compound & space group & case & method & remark & result & measured \\
\hline
C14H16Cl2N2O6 & P-1 & at 2 GPa & HSE06+D3(BJ) & doubtful & orientationally averaged effective hole mass (harmonic average) 3.954 m0 & - \\
Na2Se & Pn-3m & - & TM & doubtful & orientationally averaged effective hole mass (harmonic average) 1.100 m0 & - \\
CsMg2Ca2As3 & Pmmm & - & r2SCAN meta-GGA & - & orientationally averaged effective hole mass (harmonic average) 0.866 m0 & - \\
C6H4F8N2O6 & P-1 & - & rVV10 & doubtful & orientationally averaged effective hole mass (harmonic average) 9.083 m0 & - \\
GeH3Cl & Cmc21 & at 2 GPa & MS0 & doubtful & orientationally averaged effective hole mass (harmonic average) 1.217 m0 & - \\
Al2SSe2 & I41md & -1.2% uniaxial strain along [110] & DFT (PBEsol) & - & orientationally averaged effective hole mass (harmonic average) 0.578 m0; elastic strain energy 0.099 meV/atom; uniaxial normal stress (compression negative) -0.079 GPa & - \\
C3H9In & P42/n & at 3 GPa & mTASK & doubtful & orientationally averaged effective hole mass (harmonic average) 1.446 m0 & - \\
LuSF & R-3m & +1.12% shear strain between [0001] and [11-20] & r²SCAN+D3(BJ)-ATM & - & orientationally averaged effective hole mass (harmonic average) 0.546 m0; elastic strain energy 0.219 meV/atom; shear stress component 0.345 GPa & - \\
C6H8Al2O4 & P-1 & +2% uniaxial strain along [001] & rMS-RPBEl & doubtful & orientationally averaged effective hole mass (harmonic average) 1.293 m0 & - \\
Pb4CdS3Se2 & R3m & - & DFT-LDA & - & orientationally averaged effective hole mass (harmonic average) 0.227 m0 & - \\
Zn3MgSTe3 & Amm2 & -1% uniaxial strain along [100] & r2SCAN meta-GGA & - & orientationally averaged effective hole mass (harmonic average) 0.304 m0; elastic strain energy 0.583 meV/atom; uniaxial normal stress (compression negative) -0.633 GPa & - \\
Rb2SI4 & I4/mmm & on the lattice of Rb2SBr4 & r2SCAN meta-GGA & - & orientationally averaged effective hole mass (harmonic average) 0.561 m0 & - \\
21R-SiC & R3m & - & revTPSS & - & orientationally averaged effective hole mass (harmonic average) 0.617 m0 & SiC (alpha, wurtzite, P63mc): hole mass 1 m_e (300 K) \\
PbZrSn2O6 & P4mm & at 7.5 GPa & DFT-LDA & - & orientationally averaged effective hole mass (harmonic average) 0.704 m0 & - \\
C8H2F4Se4 & C2/m & at 4.5 GPa & r²SCAN+D4 & doubtful & orientationally averaged effective hole mass (harmonic average) 2.953 m0 & - \\
C18H12N4 & P-1 & at 1 GPa & SCC-DFTB+LJ (tight binding) & doubtful & orientationally averaged effective hole mass (harmonic average) 2.577 m0 & - \\